First-principles data

Task: estimate the r2SCAN, averaged at 300 K result for InGeSbO₆ [P312].
Answer: average hole effective mass 4.10 m_0

Q: What does DFT-r2SCAN give for Nb₂PtAl [Fm3̄m]?
A: The width of the energy window where the principal components of Re ε differ in sign is 0.00 eV, the C* is 7, the CIE L* is 78, the CIELAB a* is -2, the b* is 6 and the minimum plasma frequency over polarization directions is 4.78 eV.